## alpha-quartz silica, Mg dopant on a Si site next to a Li interstitial (Mg_{Si}–Liᵢ), charge +1, spin 1, about C2 symmetry, nucleus: O with 2 Si at 1.59 to 1.64 Å, 2.52 Å from the atom with the most spin, mean of 2 alike
HSE06 results
remark: the ground state is unsure
spin-up minus spin-down p occupation in the atom's PAW sphere: 0.047 electrons

## pristine (1̄11) facet of m-HfO₂, surface Hf atom (bonded to 6 O and H; 1.4 Å below the adsorbate-free surface's top heavy atom) beside intact adsorbed SiH2(NHtBu)2, surface coverage 0.76 nm⁻²
r²SCAN ΔSCF on r²SCAN+rVV10 geometries results
remark: its lab check passed, but had no case like this; at best metastable, as a reacted form is lower; less sure for a transition metal in a compound
Hf 4f7/2 binding energy shift relative to the substrate peak: 0.05 eV
Hf 4f7/2 BE shift from the substrate line (initial-state part only): 0.03 eV
final-state component of the Hf 4f7/2 CLS (referenced to the substrate line): 0.02 eV